Computed values

We ran r2SCAN on ZrRaN2 (P4/nmm) and found that its electron effective mass m* is 0.34 m₀.
We ran r2SCAN+rVV10 on C8H6ClNO2 (P212121) and found that its electron effective mass m* is 7.50 m₀.
We ran r2SCAN on V2NbKO8 (Pnma) and found that its electron effective mass m* is 3.00 m₀.
We ran r2SCAN+rVV10 on PmAgCs2I6 (P-3m1) and found that its electron effective mass m* is 0.82 m₀.